Simulation summary

gaseous V(SH)4, name: tetrakis(sulfanyl)vanadium by r²SCAN-D4//ωB97X-D3(BJ) (remark: not checked against measurements) → VIE 8.16 eV, adiabatic ionization potential 7.92 eV, electron affinity at the fixed neutral geometry 2.08 eV, adiabatic electron affinity Eea 2.57 eV, VDE (anion) 2.91 eV
bare (110) face of RuAl, C atom (bonded to 2 H and 2 C; one of 2 alike) of intact adsorbed (benzene)(1,3-cyclohexadiene)ruthenium, adsorbed at an areal density of 1.00/nm² by r²SCAN on r²SCAN+rVV10 geometries (remark: partly dissociated, with a bond stretched by over 18%; at best metastable, as a reacted form is lower; the hole is probably overscreened in this small cell; a charge-transfer final state, so the main line may lie higher) → Bader charge on C in the core-hole state, including the charge of the hole -1.03 e, screening electrons gained by the adsorbate with the core hole (Bader count, which overstates charge transfer) 0.81
Si(110), with one F on each top Si atom, etch step (*Si)(*SiF)2SiF + HF(g) → (*SiF)2SiF2 + *SiH (HF breaking the Si-Si back bond), 1.25 nm² cell by HSE06-D3(BJ)//r²SCAN+rVV10 with a ωB97M-V cluster correction (remark: r2SCAN+rVV10 missed its lab check on barriers) → energy barrier from the adsorbed reactants to the transition state 1.67 eV, transition-state energy relative to the separated reactants 1.50 eV, reverse barrier 2.31 eV, largest energy rise from any state to a later one on the reaction profile (overall barrier) 1.67 eV
CH3CH(CH)O(ads) on the mixed Si–Ti termination of C54-TiSi2(131) (unit cell edges a < b < c) by r²SCAN+rVV10//rev-vdW-DF2 (remark: the same calculation in rev-vdW-DF2 missed its lab check) → energy of formation from CH4(g), H2O(g) and H2(g) 1.48 eV
clean TiC(100) surface with an adsorbed W_5 cluster, most stable 3D or vertical isomer by r²SCAN+rVV10 → minimum W-W interatomic distance in the cluster 2.51 angstrom, d_min(C_surf) 1.99 angstrom, cluster charge by Bader (QTAIM) partitioning 1.06 e, total Hirshfeld spin moment of the cluster 0.0 μB, adhesion energy relative to the free cluster frozen in its supported geometry (positive = bound) 13.49 eV
polar orthorhombic (Pca21) Hf0.5Zr0.5O2 with Zn on 3.12% of the cation sites and compensating vacancies on 1.56% of the O sites, coherently strained (111) film, -2% biaxial, disorder represented by one Zr16Hf15ZnO63 quasirandom cell, single ferroelectric domain, 1-axis long, 3-axis parallel to the fluorite-referenced polarization by DFT-r2SCAN (remark: not checked against measurements) → piezoelectric tensor element e33 -1.65 C/m2, piezoelectric tensor element e31 -1.40 C/m2, piezoelectric tensor element e32 -1.74 C/m2, piezoelectric tensor element e15 -0.20 C/m2, piezoelectric tensor element e24 0.68 C/m2
reaction RhCl(CO)2(g) + e⁻ → Rh(CO)2⁻(g) + Cl(g) by PBE0-D3(BJ)//ωB97X-D3(BJ) (remark: not checked against measurements) → thermochemical threshold Eth(0 K) 1.66 eV
wurtzite AlN doped with 27.1% Sc on the cation sites, film orientation (0001), -1% biaxial strain, single quasi-random Al35Sc13N48 supercell, lowest unconstrained path located for switching 48 formula units by r²SCAN+rVV10 (remark: not checked against measurements) → polarization switching barrier 81.8 meV per formula unit
perovskite cell of 4 SrTiO3 units with 3 of its strontium atoms replaced by barium, lowest arrangement found, (001) film at -3% biaxial strain, space group P4mm by r²SCAN+rVV10 (remark: not checked against measurements; for one orientation of the dopants) → effective number of nearest neighbors around Sr 11.3, maximum displacement d_max of Sr from its ideal site 0.21 angstrom, mean distance between titanium and its coordinating neighbours 1.918 angstrom, smallest nearest-neighbor distance around Ti 1.814 angstrom, effective number of nearest neighbors around Ti 5.1, maximum displacement d_max of Ti from its ideal site 0.26 angstrom
amorphous In-Ga oxide (In:Ga = 1:1), In atom (neighbours O at 2.05, 2.10, 2.17, 2.17 and 2.26 Å; nearest metal Ga at 3.27 Å; 2.71 Å from the defect) at interstitial H (charge +1; as a hydroxyl; nearest metals In at 2.7 Å, In at 2.7 Å, In at 2.9 Å, Ga at 2.9 Å and In at 3.0 Å) by HSE06 on r²SCAN geometries (remark: such values missed their lab check, which had only other elements; a learned potential made the glass) → indium-115 quadrupolar coupling C_Q 218 MHz, EFG asymmetry parameter η 0.88
tetragonal BaTiO3, Mo atom occupying a Ba lattice site by DFT-HSE06 (remark: the perfect host is probably unstable at 0 K; less sure for a partly filled d or f shell; the host's gap is unsure) → trap level Et − Ev (4+/3+) 1.76 eV, trap depth Ec − Et (4+/3+) 1.61 eV, trap level Et − Ev (3+/2+) 2.11 eV, trap depth Ec − Et (3+/2+) 1.26 eV
the reaction TiHF3* → TiF3* + H* on Al-terminated γ-TiAl(110) by rev-vdW-DF2 (remark: this method puts whole depositions too far uphill) → reaction energy relative to isolated adsorbed species, without coadsorbate interactions 0.08 eV